DFT results

Mg2STe (P3m1), +2% biaxial strain parallel to (11-20)
functional: GW (G0W0 from LDA)
calculated band gap E_g: 2.33 eV

CrAgCs2Cl6 (P-3m1), under uniaxial strain of -2% in the [11-20] direction
functional: PET-OMat-S (machine-learned potential)
strain energy per atom: 0.709 meV atom⁻¹
σ (uniaxial, tension positive): -0.380 GPa

Ti2YLaO6 (Fm-3m)
functional: MACE-MPA-0 (machine-learned potential)
atomic volume: 12.1 Å^3/atom

Mo4Se3Te5 (P3m1)
functional: rev-vdW-DF2
a-axis length: 3.447 Å
lattice parameter c: 27.35 Å
crystal density: 7.427 g/cm³
nearest-neighbor distance averaged over all atoms: 2.641 Å
shortest Se nearest-neighbour distance: 2.562 Å
longest Se–neighbour distance in the first coordination sphere: 2.563 Å

arsenic dioxide (P42/mnm)
functional: rVV10
DOS near E_F (about ±0.2 eV): 0.323 states/eV per atom

AlGa4InN6 (P3m1), under uniaxial strain of -1% in the [0001] direction
functional: DFT (PBEsol)
atomic volume: 11.8 Å^3/atom

RuCo3 (P-6m2)
functional: DFT (PBEsol)
crystal density: 10.29 g/cm³
nearest-neighbor distance averaged over all atoms: 2.451 Å
a-axis length: 2.553 Å
lattice parameter c: 7.947 Å
mean distance d_avg of the 12 nearest atoms from the Ru site: 2.536 Å

GeSi3 (R3m), ε_biax = +2.4% in the (0001) plane, all other strains zero
functional: GW (G0W0 from PBE)
calculated minimum direct band gap: 1.222 eV

NbTaK2O6 (P4/mmm), under +3.6% shear between [100] and [001]
functional: DFT (PBEsol)
lowest Γ-point phonon frequency excluding acoustic modes (imaginary reported as negative): -173.9 cm^-1
orientationally averaged electronic relative permittivity ε_r,∞: 6.034
isotropically averaged refractive index n(λ → ∞): 2.456
expt.: KTa0.5Nb0.5O3 (alloy): refractive index = 2.275 (film, at 488 nm)

Hf2TiVO8 (P2/m), +4.5% shear strain between [001] and [010]
functional: rSCAN
calculated band gap E_g: 0.62 eV

TiZrPbCaO6 (Amm2)
functional: DFT (PBEsol)
remark: doubtful
conduction-band effective mass: 0.91 m_e

Ga2In3N5 (R-3m)
functional: DFT (PBE)
atomic volume: 11.7 Å^3/atom